DFT results

We ran PBEsol on RbLiI₂ (Immm, No. 71) and found that its relative permittivity εr (electronic contribution, averaged over directions) is 3.187 and its zero-frequency electronic refractive index (directional average) is 1.785.
We ran mBJ on KCaSb (P4/nmm, No. 129) and found that its median photon energy of the optical transitions is 4.062 eV.
When Zr₄LiCu (Cmmm, No. 65) is calculated with LDA, the theoretical Eg is 0.00 eV.
We ran PBEsol on TiHfN₂ (R3̄m, No. 166) and found that its electrical resistivity at 300 K is 16.8 uOhm cm.
We ran HSE06 on Ca₃La₃As₂PS₃ (Cm, No. 8) and found that its average volume per atom is 26.5 Å³ per atom.
We ran HSE06 on Zr2InAl (P4/mmm) (-1% biaxial strain in the (100) plane) and found that its theoretical Eg is 0.00 eV.
We ran SOGGA on Ba₂Rh (P3̄m1, No. 164) and found that its E_f is -0.05 eV per atom.
We ran r²SCAN on Zn₂STe (R3m, No. 160) (+5.4% shear strain between [0001] and [1-100]) and found that its theoretical minimum direct band gap is 0.770 eV.